First-principles data

low-cristobalite SiO2 (101) facet terminated by single silanols at 4.9/nm², Ni atom (in C5H5Ni; bonded to 5 C, and to O of the surface) of the adsorbed product of the step O-H* + NiCp2 → O-Ni(C5H5)* + CpH, coverage 0.61 per nm² by r2SCAN+rVV10 (remark: the product may have lower forms) -> Ni-C bond length (min) 2.09 angstrom, maximum bond distance r_max(Ni–C) 2.13 angstrom, Ni–O(surf) bond length 1.81 angstrom, height above the topmost non-hydrogen atom of the adsorbate-free surface 1.3 angstrom